{"formula": "Re3S5Se", "sg": "P3m1, trigonal", "xc": "rVV10", "enthalpy of formation [eV per atom]": -0.30}
{"formula": "Nb4Ni4SiGe3", "sg": "I4mm", "case": "+1.5% uniaxial strain along [110]", "xc": "PBEsol", "frequency of the lowest Γ-point optical mode (negative values denote imaginary frequencies) [cm-1]": 108.3}